With r²SCAN, we obtain for Cr11Si5 (Pm-3m, cubic) (remark: doubtful) a bulk modulus B of 142 GPa. Calculations on Al4MgLi3 (P-4m2, tetragonal) with PET-OMAD-S (machine-learned potential) yield a bulk modulus B of 46 GPa. Calculations on ordered Ta0.25Nb0.75N (C2/c, monoclinic) with PET-OMat-S (machine-learned potential) yield a bulk modulus B of 330 GPa. Calculations on Rh3TiB (Pm-3m, cubic) with r²SCAN yield a bulk modulus B of 237 GPa. Calculations on AlGaAu2Sr (I-4m2, tetragonal) with GGA-PBEsol yield a bulk modulus B of 80 GPa. Calculations on Ga2NiIr2CrTi2 (P-4m2, tetragonal) with r²SCAN (remark: doubtful) yield a bulk modulus B of 197 GPa. With PET-MAD-S 1.6+D3(BJ) (machine-learned potential), we obtain for MgLi2Cl4 (Cmmm, orthorhombic) a bulk modulus B of 29 GPa. With PET-OMat-S (machine-learned potential), we obtain for V3Ta5N6 (C2/m, monoclinic) a bulk modulus B of 267 GPa. Calculations on CdLaPO (R-3m, rhombohedral) with MACE-MPA-0 (machine-learned potential) yield a bulk modulus B of 94 GPa. Calculations on Au3Pt4 (R3, rhombohedral) with PET-OMAD-S (machine-learned potential) yield a bulk modulus B of 221 GPa. With PET-OMat-S (machine-learned potential), we obtain for Al2PtSr (P21/m, monoclinic) (same cell size and shape as SrFeAl2) a bulk modulus B of 80 GPa. Calculations on Pt5AlGe (P4/mmm) (on the lattice of Pt5InGe) with GGA-PBEsol yield a bulk modulus B of 174 GPa. With GGA-PBEsol, we obtain for V2KS2O (P4/mmm, tetragonal) a bulk modulus B of 65 GPa. Calculations on CsRbWO4 (I-4) with HSE yield a bulk modulus B of 15 GPa. Calculations on Ru6WSi5 (Cmmm, orthorhombic) with PET-OMat-S (machine-learned potential) yield a bulk modulus B of 244 GPa. With MACE-MPA-0 (machine-learned potential), we obtain for Ga4B3P7 (R3) a bulk modulus B of 92 GPa.